Simulation summary

Formula  System  Theory  Remark  Result
adsorbed CO on clean anatase-TiO2(101)  molecular adsorption, coverage 0.86 nm⁻²  r2SCAN+rVV10  -  net Bader charge on the adsorbate 0.03 e; vacuum level shift on adsorption -0.26 eV
ZnO (P63mc) at a doping level of 2.6×10²¹ cm⁻³ (6.25% substitution of Zn by Mo)  periodic neutral impurities, r2SCAN lattice of the undoped host, spin-orbit coupling neglected  DFT (r2SCAN)  not checked against measurements  mean energy of the lowest majority-spin Mo d level in the conduction band (above the valence band edge) 1.21 eV; bottom of the lowest majority-spin Mo d level in the conduction band (above the valence band edge) 1.13 eV; top of the lowest majority-spin Mo d level in the conduction band (above the valence band edge) 1.32 eV; filling of the lowest majority-spin Mo d level in the conduction band 100 %; share on Mo of the lowest majority-spin Mo d level in the conduction band 74 %
the reaction SiBrI2* → SiBrI* + I* on Si-terminated tetragonal MoSi2(112)  -  harmonic transition-state theory on optB88-vdW//rev-vdW-DF2  the same calculation in rev-vdW-DF2 missed its lab check on barriers; the surface itself rearranges  log10 of the forward rate constant in s⁻¹ (200 °C) 8.8; log10 of the forward rate constant in s⁻¹ (300 °C) 9.5; log10 of the forward rate constant in s⁻¹ (400 °C) 9.9; log10 of the backward rate constant in s⁻¹ (300 °C, per site at unit coverages) 6.0
amorphous ternary oxide containing gallium and zinc in a mole ratio of 1 to 1  Ga atom (neighbours O at 1.83, 1.86 and 1.92 Å; nearest metal Zn at 2.84 Å; 1.91 Å from the defect) with the most spin in its sphere at an O vacancy holding one H (charge 0; as H on metal; the missing O was bonded to 2 Ga and 1 Zn; nearest metals Zn at 1.8 Å, Ga at 1.9 Å, Ga at 2.1 Å, Zn at 3.4 Å and Ga at 3.5 Å)  DFT (r2SCAN)  a learned potential made the glass; this form is never the stable one in HSE06  net s spin on the atom (in its PAW sphere) 0.133 electrons; net p spin on the atom (in its PAW sphere) 0.125 electrons; net d spin on the atom (in its PAW sphere) 0.002 electrons